We ran LDA on SnS-type PbGeTe2 monolayer, GeTe side up and PbTe side down (relaxed from a polar start) (remark: not checked against measurements) and found that its cation effective charge over the full polar displacement is 5.9 e.